Calculated properties

Pd substituting for Ti in L12 TiAl3 (Pm-3m) (1 in 8) was studied in DFT (LDA), where its mean density of states in a window of roughly ±0.4 eV centred on E<sub>F</sub> equals 0.490 states/eV per atom. A sheet of W2MoS6 (Cm) (1 layer) was studied in HSE06@PBE, where its electron affinity χ equals 3.8 eV. Within vdW-DF-cx, an aluminum-for-zinc substitution (AlZn) (next to 8 Ca) in intermetallic Ca<sub>6</sub>AuZn<sub>5</sub> (C2/m) (1 in 15) (remark: doubtful: it includes the strain energy of another functional's geometry) is found to have a substitutional energy of -0.3 eV. A fluorine-for-oxygen substitution (FO) in Rb<sub>2</sub>Cs<sub>2</sub>OBr<sub>2</sub> (I4/mmm) (1 in 5) was studied in DFT-HSE06, where its substitutional energy equals -1.8 eV. Within DFT-PBEsol, Sr<sub>4</sub>Sb<sub>2</sub>N (I4/mmm) is found to have an average volume per atom of 30 A^3/atom. Within DFT-HSE06, the (010) facet of intermetallic VPd<sub>11</sub> (Cmmm) (11.6 Å film) (remark: doubtful: it includes the strain energy of another functional's geometry) is found to have a surface energy γ of 1.5 J m⁻². Within HISS, WPd2Ag (P4/mmm) is found to have a C33 of 224.1 GPa, a C44 of 84.21 GPa and a Poisson's ratio from the Hill-averaged bulk and shear moduli of 0.324. Within PET-MAD-S 1.6 (machine-learned potential), Ti<sub>2</sub>SnN (titanium tin nitride) (R3m) is found to have a heat of formation of -1.2 eV per atom. Within WC, the (001) facet of Ba<sub>2</sub>SnTe<sub>3</sub> (barium tin telluride) (C2/c) (4.5 Å film) is found to have a calculated minimum direct energy gap of 0.978 eV. A substitutional tungsten dopant (WZr) in fcc Zr (1 in 27) was studied in DFT-HSE06, where its mean density of states in a window of roughly ±0.4 eV centred on E<sub>F</sub> equals 1.170 states/eV per atom. Within DFT-HSE06, intermetallic ScHfRhZn (P4mm) is found to have a mean density of states in a window of roughly ±0.4 eV centred on E<sub>F</sub> of 0.481 states/eV per atom. Within DFT-r2SCAN, the (001) facet of intermetallic PdCu<sub>2</sub> (I4/mmm) (8.9 Å film) is found to have a WF of 4.4 eV. InGa<sub>2</sub>Al<sub>3</sub>P<sub>6</sub> (indium gallium aluminum phosphide) (R3) was studied in mBJ, where its CBM effective mass equals 0.35 mₑ. A barium-for-lanthanum substitution (BaLa) in β-YbLaS<sub>3</sub> (1 in 6) was studied in TM (remark: doubtful: it includes the strain energy of another functional's geometry), where its substitutional energy equals 2.1 eV. Ga substituting for Al (site 1 of 2) in Cu3Al (P3m1) (12.5% Ga) was studied in r2SCAN-L (remark: doubtful: the k-mesh, or the interpolation on it, may be too coarse), where its mean density of states in a window of roughly ±0.4 eV centred on E<sub>F</sub> equals 0.290 states/eV per atom. Cs<sub>2</sub>NaLiSe<sub>2</sub> (cesium sodium lithium selenide) (P-4m2) was studied in DFT-r2SCAN, where its average volume per atom equals 32 A^3/atom.